Ta3Mo3Al2C4 (P-3m1), neutral vacancy on the tantalum sublattice (VTa) (3-fold site), 48-atom host supercell, chemical potentials taken from the elemental phases | r²SCAN | formation energy 3.06 eV
glaserite-type Rb1.5Na0.5RuO4, chlorine dopant on an oxygen site (ClO) (2-fold site), 1-in-24 replacement | HSE | net spin moment of the cell 13 μB | largest spin moment on one atom 1.361 μB
Ga4GeSb2Te (I-42m), (100) surface, 15.1 Å thin film | N12 | ionization energy 3.98 eV
Ti2Ta2C3 (C2/m), (001) surface, 5.2 Å thin film | HSE (remark: doubtful: it includes the strain energy of another functional's geometry) | surface energy 2.46 J/m²
M-gadolinium tantalate, (010) surface, 5.5 Å thin film | GGA-PBEsol | mean distance to the nearest neighbour 1.914 Å | distance between the film's outermost nuclei 4.666 Å | shortest distance between two atoms 1.845 Å
SrAc2S2H4 (I4/mmm), neutral antisite strontium on the actinium sublattice (SrAc), 45-atom host supercell, chemical potentials taken from the elemental phases | r2SCAN+SOC (remark: doubtful: it includes the strain energy of another functional's geometry) | formation energy 2.53 eV
Mn2TiSe4 (Cm), (010) surface, 5.2 Å thin film | r²SCAN | largest spin moment on one atom 4.357 μB
PtSi (I4/mcm) | HSE | calculated band gap 0.00 eV; vs experiment: PtSi (B31, Pnma): band gap = 0 eV (a metal, no gap)
TiPtAu7 (Imm2) | HSE | formation energy -0.13 eV per atom
Si3CGe2 (Cm) | LAK | density of states within about 0.4 eV of the Fermi level 0.017 states/eV per atom
CsCuZrSe3 (Cmcm), neutral Cu-on-Se antisite (4-fold site), 36-atom cell | GGA-PBEsol | calculated widest gap near the Fermi level 0.774 eV | calculated gap between filled and empty levels 0.000 eV
MgPt5Ga (P4/mmm), indium dopant on a gallium site (InGa), 1-in-4 replacement | r²SCAN | substitution energy 0.89 eV
Mo3Pd2N (P4132), (001) surface, 8.5 Å film | PET-MAD-S 1.6 (machine-learned potential) | surface energy 2.82 J/m²
Ti4MoC5 (R-3m), Si substituting for C (site 1 of 3), 1 in 20 | HSE | density of states within about 0.4 eV of the Fermi level 0.190 states/eV per atom
Ta2Sn (I4/mmm), (101) surface, 9.8 Å film | GGA-PBEsol | density of states within about 0.2 eV of the Fermi level 0.930 states/eV per atom
CsRbO (R3m), (11-20) surface, 8.2 Å thin film | MGGAC | ionization energy 1.78 eV
MnAgZn (P4/nmm), (110) surface, 5.9 Å thin film | r2SCAN+rVV10 | work function 4.61 eV
Mn2AlO6, (10-10)-oriented film, thickness: approx. 8 Å, indexing: ordered cell, substitution: Cr for outermost Mn | GGA-PBEsol | electron affinity 6.47 eV
BaCo2B2 (I4/mmm), (101) surface, 13.7 Å film | HSE | calculated band gap 0.00 eV
BaMg2S3 (Immm) | MACE-MPA-0 (machine-learned potential) | volume 23.7 Å³ per atom
alpha-pentatantalum trisilicide, iron dopant on a tantalum site (FeTa) (site 3 of 3), Fe doping level: 5% | HISS | density of states within about 0.4 eV of the Fermi level 0.255 states/eV per atom | spin polarisation near the Fermi level -0.16 % | net spin moment of the cell 3.733 μB | largest spin moment on one atom 3.367 μB
CuIn3 (P21/m), (110) surface, 10.6 Å thin film | HSE | calculated band gap 0.00 eV
Sc2ZnAl2 (P4/mbm) | HSE12s (remark: doubtful) | density of states within about 0.2 eV of the Fermi level 0.297 states/eV per atom
Ti4SnN2O (P-6m2) | GGA-PBEsol | formation energy -1.75 eV per atom